DFT results

Formula; Symmetry; System; Theory; Remark; Result
Sn4Ni2Pd; #166; neutral tin-site vacancy (V_Sn) (10-fold site), supercell of 28 atoms; DFT-HSE06; -; density of states within about 0.4 eV of the Fermi energy 0.318 states/eV per atom
Al5GaFe10; #5; -; DFT-r2SCAN; doubtful: the cell's symmetry or starting geometry may have kept it from a lower structure; "density of states within about 0.4 eV of the Fermi energy 0.534 states/eV per atom; spin polarization P close to the Fermi level -49.42 %; largest on-site spin moment 2.712 μB"
AlCo2U2; #127; iron on the cobalt site (Fe_Co), 1 in every 12 substituted; DFT-HSE06; -; density of states within about 0.4 eV of the Fermi energy 0.799 states/eV per atom
CuAu4Pd3; #12; neutral palladium-site vacancy (V_Pd) (next to 8 Au and 4 Pd), supercell of 32 atoms; r2SCAN+SOC; doubtful: the average over energy may be far from the value at the Fermi level itself, and can even change the other way; density of states within about 0.4 eV of the Fermi energy 0.445 states/eV per atom